Pt3Ag2 (space group R-3m, no. 166), C interstitial defect | r²SCAN | binding energy of one added C atom -1.15 eV | volume that one added C atom takes up 9.3 Å³ | change of the cell's net moment with one C atom added 0.00 μB
MnFe4Ga (space group P-1, no. 2), (1-22) facet | r²SCAN | surface energy 2.03 J/m2
CsTeF5 (space group Pnma, no. 62) | HSE | computed band gap 6.36 eV
Mg16MnCo15Ge16 (space group I-42m, no. 121) | r²SCAN | volume 15.3 Å³/atom
Dy2NiSb4 (space group P-4m2) | r2SCAN+rVV10 | bulk modulus 80 GPa
SrAs2O6 (space group P-31m, no. 162) | r²SCAN | bulk modulus 126 GPa
MAX-phase Hf2AlC, (0001) facet | RPBE (remark: on the Hf side of (0001), next to Hf) | barrier to splitting adsorbed CO in RPBE 1.10 eV | energy of CO's fragments side by side in RPBE -4.05 eV | transition-state energy for splitting CO in RPBE -1.354 eV
Fe4Ni5 (space group I4/mmm), (301) surface | RPBE | adsorption energy of OH by RPBE -0.45 eV | adsorption energy of Cl by RPBE -1.23 eV | adsorption energy of Cl less that of OH by RPBE -0.778 eV
LiAu6Zn2 (space group P42/mnm, no. 136) | r²SCAN | formation energy -0.26 eV/atom
half-Heusler ZrPtSn, H interstitial defect | the study of a defect (r2SCAN+rVV10, against HSE06's band edges) | defect's formation energy in mid-gap, under the growth that favours it 1.56 eV
dolomite-type MgSn(BO3)2, (10-14) facet | r²SCAN (remark: about 0.5 eV less on a face of like energy) | semilocal electron affinity 3.45 eV | semilocal ionisation energy 8.18 eV
α-CuV2O6 (space group P-1) | r2SCAN+U+rVV10 | computed least direct gap 2.01 eV